Simulation summary

Compound & Symmetry & Case & Method & Remark & Result \\
\hline
gaseous Ta(NEt2)3 & - & name: tris(diethylamido)tantalum & PBE0-D3(BJ)//ωB97X-D3(BJ) & - & electronic energy of the triplet state with respect to the singlet state 0.13 eV \\
free-standing (100) slab of polar orthorhombic (Pca21) ZrO$_2$ with 6 cation layers & - & polar axis c, 1×2 cell, bare, doped with 1 Ge for Zr per 51 Å² cell, dopants in the middle layers & LDA on r2SCAN+rVV10 geometries & not checked against measurements; includes the doped film's leaving its phase & energy to incorporate germanium from rutile-structured GeO$_2$ while expelling monoclinic ZrO$_2$ -0.208 eV per Ge; magnitude of the doping-induced change in the vacuum-level step 0.02 eV \\
amorphous Si$_3$N$_4$ with F and NH surface densities of 4.3 and 4.3 nm⁻², respectively & - & reaction RuO4 → RuO4* (in which the surface's N-Si bond parts), supercell area of 1.16 nm² & r2SCAN+rVV10 & one patch of a glass that a learned potential made; the slab has a lower form & Bader net atomic charge of the reacting N at the saddle point -2.17 e; Bader net atomic charge of the reacting Si at the saddle point 3.21 e; Bader net atomic charge of the reacting O at the saddle point -0.95 e \\
•Si≡Si_3 centre near the interface of Si(001)/SiO$_2$/Al$_2$O$_3$ & - & in the silicon layer, 0.7 Å away from interface 4 with SiO$_2$, bottom (001) face & hybrid DFT (HSE06) & one site in one model; this method missed its lab check & isotropic Si-29 hyperfine coupling constant of the atom with the largest spin density, charge state 0 -278.7 MHz \\
the reaction 7/4 CoSi2(s) + SiH3N(CH3)2(g) → 1/4 Si3N4(s) + 7/4 CoSi(s) + 2 SiC(s) + 9/2 H2(g) & - & - & rev-vdW-DF2 & not checked against measurements & electronic energy change of the reaction, ΔE -1.85 eV; reaction Gibbs energy at 200 °C with all gaseous species at partial pressures of 1 bar -4.07 eV; reaction Gibbs energy at 300 °C with all gaseous species at partial pressures of 1 bar -4.39 eV; reaction Gibbs energy at 400 °C with all gaseous species at partial pressures of 1 bar -4.71 eV \\
amorphous In-Ga-Zn oxide (In:Ga:Zn = 3:1:2) & - & defect-free & DFT (r2SCAN) & such values missed their lab check; a learned potential made the glass & average magnitude of the ¹⁷O quadrupole coupling constant C_Q (mean of 7 melt-quenched structures) 3.23 MHz; site-averaged absolute NQCC (C_Q) of O-17, minimum among 7 quenched structures 2.95 MHz; mean absolute ¹⁷O quadrupolar coupling constant C_Q (maximum of 7 quenched samples) 3.49 MHz; scatter (1σ) of the mean size of the quadrupole coupling C_Q of ¹⁷O (over 7 quenched samples) 0.18 MHz; mean size of the quadrupole coupling C_Q of ⁶⁷Zn (mean over 7 quenched samples) 20.2 MHz; mean size of the quadrupole coupling C_Q of ⁶⁷Zn (lowest of 7 quenched samples) 18.0 MHz \\
F at the Σ11 (113)[1$\bar{1}$0] STGB in bcc Mo & - & 0.99 nm² per solute atom & DFT (r2SCAN) & not checked against measurements & FS segregation energy with the solute in its most stable site on either fracture surface, substitutional site in bulk Mo as zero (negative = bound) -5.99 eV \\
gaseous NiPr2 & - & name: diisopropylaminyl radical & ωB97X-D3(BJ) & - & lowest CH$_3$ Hirshfeld group charge 0.01 e; max. signed Hirshfeld charge on one CH$_3$ group 0.02 e; q$_{Hirshfeld}$ per CH group 0.03 e; N Hirshfeld charge -0.14 e; min. Hirshfeld spin on one CH$_3$ group 0.02; highest spin population of a single CH$_3$ unit from Hirshfeld analysis 0.06 \\
reaction SnBr$_2$I(g) + e⁻ → SnBrI⁺(g) + Br(g) + 2e⁻ & - & - & PBE0-D3(BJ)//ωB97X-D3(BJ) & not checked against measurements & thermodynamic threshold energy at 0 K 10.57 eV \\
2H-WSe2 & P63/mmc & Ni on W's site & r2SCAN+rVV10 & - & unpaired-spin count for q = +1 1; unpaired-spin count for q = -1 1; local magnetic moment on the Ni atom in charge state +1, within its PAW sphere 0.07 Bohr magnetons; local magnetic moment on the Ni atom in charge state -1, within its PAW sphere 0.06 Bohr magnetons \\
amorphous HfO2 with 6.7 OH per nm² & - & reaction HfCl4 → HfCl3* + Cl* at a full inhibitor layer of (dimethylamino)trimethylsilane (bound by SiMe3(NMe2) + H* → SiC3H9* + C2H7N; 2.5 per nm²), less one molecule per cell,, 1.19 nm² cell & ωB97M-V//r2SCAN+rVV10 & not checked against measurements; an unconfirmed saddle; one patch of a glass that a learned potential made & transition-state level, with the zero of energy at the separated reactants -1.71 eV; activation barrier from the adsorbed state 0.90 eV; transition-state destabilization by the inhibitor (positive if raised), inhibited minus uninhibited surface at their respective best sites 0.84 eV \\
Si-Si scission by HF(aq) (Si model cluster: SiH(SiH$_3$)$_2$-SiH$_3$) & - & direct mechanism with no adduct intermediate, 3 additional explicit waters, etchant concentration 1 mol/L & r2SCAN-D4/SMD//B3LYP-D4 & this method missed its lab check & ΔG(separated reactants → reactant complex) at 25 °C 31.5 kJ mol⁻¹; free-energy barrier from the separated reactants for Si–F bond formation and Si–Si bond cleavage with 3 hydrogen transfers at 25 °C 120.8 kJ mol⁻¹; ΔG of the product complex vs. separated reactants (25 °C) -19.2 kJ mol⁻¹ \\
amorphous SiO$_2$ with 4.1 OH/nm² & - & inhibitor layer of hexanethiol (bound by HexSH + OH* → C6H13S* + H2O), supercell area of 1.45 nm² & rev-vdW-DF2//r2SCAN+rVV10 & r2SCAN+rVV10 missed its lab check on layers' densities and losses; one patch of a glass that a learned potential made; the slab has a lower form; this layer may not form & reaction energy per newly adsorbed molecule as the surface density rises from 0 to 0.7 molecules/nm² -0.03 eV; reaction energy per newly adsorbed molecule as the surface density rises from 0.7 to 1.4 molecules/nm² 0.23 eV; reaction energy per newly adsorbed molecule as the surface density rises from 1.4 to 2.1 molecules/nm² 0.14 eV; reaction energy per newly adsorbed molecule as the surface density rises from 2.1 to 2.8 molecules/nm² 0.29 eV \\
CH$_3$CHCH(ads) → CH$_3$CCH(ads) + H(ads) on Al-terminated γ-TiAl(110) & - & - & harmonic transition-state theory on RPBE//rev-vdW-DF2 & the saddle is mainly another motion than the bond's breaking & log10(k$_f$/s⁻¹) at 200 °C 6.1; log10(k$_f$/s⁻¹) at 300 °C 7.3; log10(k$_f$/s⁻¹) at 400 °C 8.1; log10 of the site-normalized backward rate constant in s⁻¹ at unit coverages, 300 °C 2.9 \\
O vacancy near the amorphous HfO$_2$/amorphous InGa$_3$Zn$_2$O$_8$ interface & - & 0.7 Å into the amorphous InGa3Zn2O8 from interface 1, total charge +2, reaction: H in the O vacancy + H on a nearby anion → the vacancy + H2 & DFT (r2SCAN) & one path at one site in one model; the H2 is bound to the site; the end is hardly a minimum; the reactants have a lower arrangement; only H's modes are counted, with one too many at the saddle; not checked against measurements & ΔE$_{ZPE}$‡ (forward, H) -0.080 eV; ZPE correction to the forward barrier (D) -0.056 eV; ΔZPE‡_rev (H) -0.017 eV; ΔZPE‡_rev (D) -0.012 eV; ΔZPE of reaction for H -0.063 eV; ZPE correction to the reaction energy (D) -0.044 eV \\
gas-phase dissociative electron attachment e⁻ + c-C4H2F4 → C4HF4⁻ (SMILES FC1(F)[C]=CC1(F)F) + H & - & parent molecule: 3,3,4,4-tetrafluorocyclobutene & B2GP-PLYP-D3(BJ)//ωB97X-D3(BJ) & not checked against measurements & thermodynamic threshold energy at 0 K 2.29 eV \\
alpha-alumina & R$\bar{3}$c & In interstitial migration, path: the lowest for long-range travel along one line, charge +1 & DFT (r2SCAN) & a rival form or path lies close; not checked against measurements & activation volume for migration (positive when the barrier increases with pressure) 2.6 Å^3; dE_m/dε for in-plane biaxial strain, (001) plane (ε > 0 in tension) -308 meV/%; smallest signed change in migration barrier per unit tensile strain over all orientations, uniaxial stress along [100] -162 meV/%; max. dE_m/dε over orientations (uniaxial stress ∥ [100], tensile ε > 0) -12 meV/% \\
CH$_2$CHC(O)CHCCHC on Ru(0001) & - & - & optB88-vdW//rev-vdW-DF2 & the same calculation in rev-vdW-DF2 missed its lab check & ΔE$_{form}$ with CH$_4$, H$_2$O and H$_2$ gases as the energy reference 6.10 eV \\
the gas-phase dissociative electron attachment e⁻ + SnMeF3 → SnF3⁻ + CH3 & - & - & CCSD(T)//ωB97X-D3(BJ) & not checked against measurements & thermodynamic threshold energy at 0 K -1.05 eV \\
aqueous conversion of [Fe(NH3)(OH)(H2O)3]⁺ (trigonal bipyramidal, quintet) to [Fe(NH3)(OH)(H2O)2]⁺ (tetrahedral, quintet) & - & stoichiometry completed with H₂O(l) & r2SCAN-D4/SMD//B3LYP-D4 with no outer waters & not checked against measurements & standard Gibbs energy difference (products − reactants) at 25 °C 11.5 kJ mol⁻¹ \\
GaAs (gallium arsenide) & F$\bar{4}$3m & ordered S-for-As substitution (1 per 8 As sites), cell formula Ga$_8$As$_7$S, SG F$\bar{4}$3m, charge 0, tensile axis [111], other σ$_{ij}$ = 0 & RPBE & not checked against measurements; earlier instabilities weren't tested & ideal tensile strength (ITS, first local maximum in true stress) 6.51 GPa; engineering strain corresponding to the ideal tensile strength 10 %; relative change in theoretical tensile strength σ$_{th}$ vs. the pure host -32.0 % \\
AlN (aluminum nitride) & P6$_3$mc & Al knock-on, wurtzite, PKA bonded to 4 N, 192-atom supercell at 0 K, launched toward a bonded neighbor about 3° off that bond axis, 3° from the direction to a bonded neighbor, 108° from the c axis, impact parameter 0.1 Å with the N atom 1.9 Å ahead, single trajectory at a PKA energy of 20.6 eV & r2SCAN molecular dynamics & - & displacement of the primary knock-on atom from its lattice site at 35.88 fs 0.57 Å; displacement of the primary knock-on atom from its lattice site at 54.55 fs 0.11 Å; displacement of the primary knock-on atom from its lattice site at 82.61 fs 0.37 Å; displacement of the primary knock-on atom from its lattice site at 122.49 fs 0.07 Å; displacement of the primary knock-on atom from its lattice site at 182.14 fs 0.13 Å \\
one nitrogen atom incorporated substitutionally on the titanium sublattice 1.3 Å beneath the C49-TiSi$_2$(021) surface terminated by silicon & - & axes a < c < b, N relaxes off the site & RPBE on rescaled rev-vdW-DF2 geometries & the same calculation in rev-vdW-DF2 missed its lab check on pure metals; the real surface would probably be partly covered by its own adatoms; a host atom moved far off its site & E$_{form}$(N_Ti) with respect to NH$_3$(g) − 3/2 H$_2$(g) and solid Ti 2.77 eV; energy of the impurity at this site relative to the same kind of site 4.5 Å deep (negative means more stable here) -1.31 eV \\
the gas-phase dissociative ionization e⁻ + SiEtCl → SiEt + Cl⁺ + 2 e⁻ & - & - & PBE0-D3(BJ)//ωB97X-D3(BJ) & not checked against measurements & thermodynamic threshold energy at 0 K 17.47 eV \\